Formula & Case & Theory & Remark & Result \\
\hline
glassy InGaZnO4 & O atom (bonded to 1 Ga and 2 Zn at 1.81 to 1.93 Å), quenched sample no. 1, free of defects & HSE06 on r²SCAN geometries & such values missed their lab check; a learned potential made the glass; the sign means little, as η is near 1 & oxygen-17 quadrupolar coupling C_Q 4.09 MHz \\
AlMe3 adsorbed on Ru(0001), with a quarter layer of O in hcp hollows (2×2) & coverage 0.99 per nm², reacted: split into AlC2H6 (on O and Ru) and CH3 (on Ru), 1 Al-C bond opened & rev-vdW-DF2 & not checked against measurements; counts from the monomer, though the vapour can be largely dimers; other products may be lower & reactive adsorption energy E_ads vs. gas-phase adsorbate (more negative = stronger binding) -2.00 eV \\